{"compound": "HfNb", "space_group": "P21/m", "method": "SCAN+rVV10", "density of states within about 0.2 eV of the Fermi level [states/eV per atom]": 1.270, "mean Fermi velocity [10⁵ m/s]": 3.166}
{"compound": "SnZr2", "space_group": "#140", "method": "AM05", "density of states within about 0.2 eV of the Fermi level [states/eV per atom]": 0.505}
{"compound": "CuMoNbTi", "space_group": "#216", "system": "+1% biaxial strain in (001), no Poisson relaxation", "method": "r2SCAN+SOC", "density of states within about 0.2 eV of the Fermi level [states/eV per atom]": 0.953, "mean Fermi velocity [10⁵ m/s]": 3.401, "energy relative to the unstrained cell [meV/atom]": 3.606, "mean in-plane stress, positive in tension [GPa]": 3.701}
{"compound": "CSn3", "space_group": "#186", "method": "HISS", "density of states within about 0.2 eV of the Fermi level [states/eV per atom]": 0.345}
{"compound": "BaCdAgGe2", "space_group": "I-4m2", "method": "r2SCAN+D3(BJ)", "density of states within about 0.2 eV of the Fermi level [states/eV per atom]": 0.246}
{"compound": "Al3LaSc2", "space_group": "#123", "method": "HSE06 hybrid DFT", "density of states within about 0.2 eV of the Fermi level [states/eV per atom]": 0.403, "shear modulus (Hill average) [GPa]": 43.93, "Young's modulus (Hill average) [GPa]": 108.6, "elastic constant C11 [GPa]": 89.56, "elastic constant C12 [GPa]": 57.01, "elastic constant C13 [GPa]": 55.87}
{"compound": "GeSSc2Te3", "space_group": "#160", "system": "under biaxial strain of +1% in the (0001) plane", "method": "LDA (VWN)", "density of states within about 0.2 eV of the Fermi level [states/eV per atom]": 0.275}
{"compound": "Mo2PdTi3", "space_group": "#123", "method": "WC", "density of states within about 0.2 eV of the Fermi level [states/eV per atom]": 1.045}
{"compound": "AgInSnTi", "space_group": "#47", "method": "WC", "density of states within about 0.2 eV of the Fermi level [states/eV per atom]": 0.523, "mean Fermi velocity [10⁵ m/s]": 4.350}
{"compound": "AuPd2Zr", "space_group": "#139", "system": "external pressure of 10 GPa", "method": "OFR2", "density of states within about 0.2 eV of the Fermi level [states/eV per atom]": 0.311, "mean Fermi velocity [10⁵ m/s]": 6.074}
{"compound": "Ag2BaCaSn2", "space_group": "#44", "system": "-2.25% biaxial strain in (100), no Poisson relaxation", "method": "r2SCAN meta-GGA", "density of states within about 0.2 eV of the Fermi level [states/eV per atom]": 0.271, "energy relative to the unstrained cell [meV/atom]": 9.244, "mean in-plane stress, positive in tension [GPa]": -2.506}
{"compound": "AlB2-type B2Sc", "system": "under biaxial strain of +1.6% in the (0001) plane", "method": "TM", "density of states within about 0.2 eV of the Fermi level [states/eV per atom]": 0.297, "mean Fermi velocity [10⁵ m/s]": 6.133, "energy relative to the unstrained cell [meV/atom]": 8.071, "mean in-plane stress, positive in tension [GPa]": 8.246}
{"compound": "Pd3Se2", "space_group": "R32", "method": "BLYP", "density of states within about 0.2 eV of the Fermi level [states/eV per atom]": 0.387}
{"compound": "Ba2TaO4", "space_group": "I4/mmm", "system": "at 2 GPa", "method": "r2SCAN+D3(BJ)", "density of states within about 0.2 eV of the Fermi level [states/eV per atom]": 0.292}
{"compound": "MgNi2In", "space_group": "P4/mmm", "method": "r2SCAN meta-GGA", "density of states within about 0.2 eV of the Fermi level [states/eV per atom]": 0.591, "mean Fermi velocity [10⁵ m/s]": 4.934, "Drude plasma energy (mean over directions) [eV]": 6.096, "Drude plasma energy (in the basal plane) [eV]": 5.873, "Drude plasma energy (along c) [eV]": 6.521, "resistivity times mean free path, ρλ (mean over directions) [10⁻¹⁶ Ω m²]": 8.168}
{"compound": "Fe2Ni3Au", "space_group": "P4/mmm", "method": "rev-vdW-DF2", "density of states within about 0.2 eV of the Fermi level [states/eV per atom]": 0.821, "spin polarisation near the Fermi level [%]": -58.97, "largest spin moment on one atom [μB]": 2.596}
{"compound": "HfNbSi", "space_group": "Ima2", "method": "HSE06 hybrid DFT", "density of states within about 0.2 eV of the Fermi level [states/eV per atom]": 0.476}
{"compound": "SnTi2V", "space_group": "#40", "method": "r2SCAN+SOC", "density of states within about 0.2 eV of the Fermi level [states/eV per atom]": 1.469}
{"compound": "AgNi2Sb", "space_group": "#225", "system": "keeping the Ni2CuSb lattice", "method": "DFT-LDA", "density of states within about 0.2 eV of the Fermi level [states/eV per atom]": 0.427, "mean Fermi velocity [10⁵ m/s]": 7.348, "largest spin moment on one atom [μB]": 0.000}
{"compound": "CuAuAgIn", "space_group": "I-4m2", "method": "r2SCAN meta-GGA", "density of states within about 0.2 eV of the Fermi level [states/eV per atom]": 0.295, "mean Fermi velocity [10⁵ m/s]": 11.95}
{"compound": "AgCoSn4", "space_group": "#123", "method": "HSE06 hybrid DFT", "density of states within about 0.2 eV of the Fermi level [states/eV per atom]": 0.462}
{"compound": "Al3Ti4", "space_group": "#139", "method": "rSCAN", "density of states within about 0.2 eV of the Fermi level [states/eV per atom]": 0.995}
{"compound": "WC-type BRu", "system": "+3.6% biaxial strain in (11-20), no Poisson relaxation", "method": "WC", "density of states within about 0.2 eV of the Fermi level [states/eV per atom]": 0.303, "mean Fermi velocity [10⁵ m/s]": 6.075}
{"compound": "TiW", "space_group": "#139", "method": "HSE06 hybrid DFT", "density of states within about 0.2 eV of the Fermi level [states/eV per atom]": 1.014}